vdW-DF run on ScAu₅ [P4/mmm] (remark: doubtful: it relaxed to a cell whose proportions differ from the given one's by over 8%) finished: V/N = 19.5 Å³ per atom
PET-OMat-S (machine-learned potential) run on LaRuIrB2 [I-4m2] finished: lowest zone-center optical phonon frequency (negative if imaginary) = 88.42 cm⁻¹